First-principles data

Crystal	Space group	System	Functional	Remark	Result
Mo3Ti2S5Se5	Cm	-	r²SCAN	-	density of states within about 0.4 eV of the Fermi energy 0.367 states/eV per atom
trigonal BeZnTe2	No. 156	(11-20) slab, 4.1 Å thick layer	r²SCAN+rVV10	-	electron affinity 2.8 eV
BaIrRhO6	P312	neutral Rh interstitial, 27-atom cell	r²SCAN	doubtful: the average over energy may be far from the value at the Fermi level itself, and can even change the other way	density of states within about 0.4 eV of the Fermi energy 0.535 states/eV per atom
trigonal trihydrogen hexacyanocobaltate	No. 162	neutral vacant H site (VH), supercell of 32 atoms	r²SCAN	-	average outward breathing displacement of the defect's nearest neighbours 0.107 Å; maximum host-atom displacement Δr_max 0.391 Å
hexagonal Ni5Ge3	No. 193	Al atom occupying a Ge lattice site (AlGe), 1 out of 12	GGA-PBEsol	-	density of states within about 0.4 eV of the Fermi energy 0.406 states/eV per atom
V8Mo	I4/mmm	(101) surface, 8.5 Å film	r²SCAN+SOC	doubtful: it includes the strain energy of another functional's geometry	E_surf 2.8 J/m²
tetragonal FePt2	No. 139	(001) slab, 17.0 Å thick layer	GGA-PBEsol	-	density of states within about 0.2 eV of the Fermi energy 0.823 states/eV per atom; spin polarization ratio near the Fermi energy -24.88 %; maximum local spin moment 2.986 μB; magnetocrystalline anisotropy constant times film thickness, K·t (positive for an easy axis) 35.73 mJ/m²; orbital moment of the most magnetic element 0.045 μB
monoclinic BaSr4SnS6	No. 12	-	GGA-PBEsol	doubtful	m_h* (harmonic average over directions) 1.017 m_e
BaAuO2	R-3m	(11-20) surface, 10.4 Å film	r²SCAN	-	work function φ 4.5 eV
orthorhombic Cu2SiSe3	No. 36	-	PET-OMAD-S (machine-learned potential)	-	V/N 20 Å³ per atom
orthorhombic Sc5As4Se	No. 71	(010) slab, 5.4 Å thick layer	GGA-PBEsol	doubtful	work function φ 3.8 eV
RuAl12	Im-3	(001) surface, 7.5 Å film	HSE	-	calculated energy gap 0.0 eV
MnNi6Zn	P-6m2	neutral H interstitial, 24-atom cell	GGA-PBEsol	-	density of states within about 0.4 eV of the Fermi energy 1.081 states/eV per atom; spin polarization ratio near the Fermi energy -11.64 %; total spin magnetic moment of the cell 16.23 μB; maximum local spin moment 3.009 μB
hexagonal TaW2MoSe8	No. 187	neutral Mo on the W site (MoW), vs. pure elements, 36 atoms/cell	optB88-vdW	doubtful: it includes the strain energy of another functional's geometry	energy of formation -0.3 eV
orthorhombic Cd2Zn3S2Se3	No. 44	Sb atom occupying a Zn lattice site (SbZn) (next to 2 S and 2 Se), 1 out of 9	r²SCAN	-	energy of substitution 3.3 eV
monoclinic Bi2InS4I	No. 12	(010) slab, 3.9 Å thick layer	r²SCAN	-	ionization potential (IP) 6.6 eV
cubic TiRuRhZn	No. 216	(110) slab, 6.4 Å thick layer	r²SCAN+SOC	-	work function φ 4.6 eV
tetragonal Sc3Au2Cu	No. 123	(110) slab, 4.7 Å thick layer	r²SCAN	-	work function φ 3.7 eV
tetragonal V5Se4	No. 87	Ag atom occupying a vanadium lattice site (Ag_V) (12-fold site), 1 out of 15	r²SCAN	-	density of states within about 0.4 eV of the Fermi energy 0.759 states/eV per atom
orthorhombic NbRuAu	No. 63	(100) slab, 4.6 Å thick layer	HSE	doubtful: it includes the strain energy of another functional's geometry	E_surf 2.2 J/m²
tetragonal Mg3Sc4Cu	No. 123	(110) slab, 9.2 Å thick layer	GGA-PBEsol	-	E_surf 1.2 J/m²
tetragonal CaMgSi2P4	No. 82	(100) slab, 12.6 Å thick layer	HSE	-	calculated direct gap E_g,dir 1.584 eV
cubic HfMoCr4	No. 216	Na atom occupying a Hf lattice site (NaHf), 1 out of 4	r²SCAN	-	unit-cell edge length a 6.890 Å; ⟨d_NN⟩ (dopant site, 16-fold coordination) 2.864 Å; relative change in mean atomic volume -0.780 %
AlB2-type zirconium boride	-	(10-11) slab, 12.9 Å thick layer	HSE	doubtful: it includes the strain energy of another functional's geometry	E_surf 3.1 J/m²
cubic LiTiFePt	No. 216	-	GGA-PBEsol	-	bulk modulus B_0 145 GPa
monoclinic LaPt3B	No. 6	neutral B on the Pt site (BPt) (12-fold site), supercell of 30 atoms	r²SCAN	-	maximum host-atom displacement Δr_max 1.386 Å
orthorhombic MgHg4SeTe4	No. 44	neutral Se on the Hg site (SeHg) (site 1 of 4), vs. pure elements, 30 atoms/cell	GGA-PBEsol	-	energy of formation 1.4 eV
monoclinic ordered WSe1.5Te0.5	No. 6	2D sheet, number of layers: 1	SOGGA	doubtful	electron affinity 4.9 eV
InGa2Al5N8	Pmm2	neutral N vacancy (site 3 of 6), 32-atom cell, from the pure elements	HSE	doubtful: it includes the strain energy of another functional's geometry	energy of formation 4.5 eV
tetragonal RhCo4	No. 139	(001) slab, 8.7 Å thick layer	PET-OMat-S (machine-learned potential)	-	E_surf 2.6 J/m²
cubic Nb2Ru6B	No. 225	-	GGA-PBEsol	-	isotropic Poisson ratio (VRH) 0.284; polycrystalline longitudinal sound velocity 6.730 km s⁻¹; transverse elastic wave velocity in the polycrystal 3.694 km s⁻¹; Debye temperature from elastic wave velocities 514.9 K
tetragonal SmScSi	No. 139	(001) slab, 7.8 Å thick layer	HSE12s	-	calculated energy gap 0.0 eV